Formula, System, Theory, Remark, Optical permittivity along a, Optical permittivity along b, Optical permittivity along c
perovskite CaTiO3 with 1 Mg for Ti and 1 W for Ti in 8 formula units, "lowest arrangement found, stress-free, space group P1, pseudocubic axes a ≤ b ≤ c", PBEsol on r²SCAN+rVV10 geometries, this method missed its lab check, 5.74, 5.79, 5.70
rutile TiO2 with 2 Mg for Ti and 4 Sb for Ti in 12 formula units, "lowest arrangement found, stress-free, space group Pmmn, the ideal rutile cell's axes a ≤ b", PBEsol on r²SCAN+rVV10 geometries, this method missed its lab check, 5.24, 5.24, 5.72
Zr_Mg + V_Mg co-doped rocksalt MgO (2 and 2 per 16 f.u.), "lowest-energy configuration found, zero stress, space group C2/m, pseudocubic axes with a ≤ b ≤ c", GGA-PBEsol, the same calculation in PBEsol on the r2SCAN+rVV10 structure missed its lab check, 3.54, 3.52, 3.52
Al-doped BaTiO3 perovskite with 1 Al on Ti sites and 1 interstitial hydrogen per 8 f.u., "lowest-energy config. found, stress = 0, SG P1, pseudocubic a ≤ b ≤ c", LDA, the same calculation in PBEsol on the r2SCAN+rVV10 structure missed its lab check, 6.04, 5.95, 5.80